DFT results

| formula | space group | case | functional | calculated energy band gap [eV] |
|---|---|---|---|---|
| TaBaO3 | Pm-3m, no. 221 | on the lattice of BaScO3 | r2SCAN meta-GGA | 0.0 |